Calculated properties

monoclinic ScZr₅N₆ (C2/m); r2SCAN, for its lowest face; surface energy 1.58 J/m²; work function 2.03 eV
monoclinic Al₄TiO₈ (C2/m); HSE06 hybrid DFT; volume 10.1 Å³ per atom
Mg32Si15P (Im-3m), no spin; r2SCANh; density 2.03 g/cm³
ZnAl2O4 spinel (Fd-3m); HSE06 with spin-orbit coupling where it matters, over all directions; mean electron effective mass 0.38 electron masses
triclinic Y₁₇Zr₆VO₃₆ (P1); r2SCAN meta-GGA (remark: the magnetic order is undecided); largest atomic moment 2.23 μB; magnetisation 0.03 T; lead of parallel spins over the best other order 0.0 meV per magnetic atom
trigonal BaBi₂O₆ (P-31m); HSE06 hybrid DFT; calculated least direct gap 2.86 eV [observed: optical gap 2.6 eV (diffuse reflectance)]
tetragonal FeAl₃ (P4₂/mnm); HSE06 hybrid DFT; calculated band gap 0.64 eV
trigonal Ca₇ScTa₃₂O₈₈ (P312); r2SCAN meta-GGA (remark: the magnetic order is undecided); net magnetic moment 0.01 μB per atom
tetragonal Tb₅Ag₂Bi (I4/mcm); r2SCAN meta-GGA; formation energy -0.45 eV per atom
hexagonal InAlO₃ (P6₃/mmc); HSE06 with spin-orbit coupling where it matters, at 300 K; density-of-states mass of the electrons in HSE06 0.30 mₑ
Tb2Sc3Si4 (P21/c); r2SCAN meta-GGA; shear modulus 62 GPa; Young's modulus 152 GPa
orthorhombic SrNdCuS₃ (Pnma); r2SCAN, without spin-orbit coupling, over all directions; mean electron effective mass 0.65 electron masses
orthorhombic SrPtIn₂ (Cmcm); r2SCAN+rVV10; density 8.82 g/cm³; energy above competing phases -37 meV/atom; cohesive energy 4.13 eV/atom; states at Fermi level 0.41 per eV per atom
tetragonal PaGeAs (I4/mmm), (001) surface plane; r2SCAN meta-GGA; surface energy 0.85 J/m²
monoclinic Zr₂NiGa₃ (Cm); r2SCAN meta-GGA; formation energy -0.65 eV per atom
monoclinic Sc₂Zr₂N₃ (C2/m); r2SCAN meta-GGA; calculated band gap 0.00 eV
monoclinic SmNbO₄, U: 5, valence: 3; r2SCAN+U, with Sm³⁺ and U = 5 eV; position of the highest filled 4f level by r2SCAN+U -2.6 eV; position of the lowest empty 4f level by r2SCAN+U 3.4 eV
orthorhombic Y₄Mo₄O₁₁ (Pbam); r2SCAN meta-GGA; shear modulus 76 GPa; Young's modulus 200 GPa
LaNi4O(AsO3)(AsO4)2 (P1); r2SCAN meta-GGA; bulk modulus 87 GPa
β-GaS (P63/mmc), interstitial N; the study of a defect in DD-RSH-CAM (with r2SCAN+rVV10's lattice and size correction); defect's donor level by DD-RSH-CAM, below the conduction-band bottom 2.24 eV; defect's acceptor level by DD-RSH-CAM, above the valence-band top 0.56 eV; defect's deepest level by DD-RSH-CAM, from the nearer band edge 0.56 eV
triclinic ZrSn₄O₁₀ (P-1); r2SCAN meta-GGA; net magnetic moment 0.00 μB per atom
orthorhombic ZrTi₂Bi (Cmcm), (010) surface plane; r2SCAN meta-GGA; surface energy 1.04 J/m²
triclinic HgTeO₃ (P-1); r2SCANh; calculated band gap 3.43 eV
ScPtGe (Pnma); r2SCAN+rVV10; net magnetic moment 0.00 μB per atom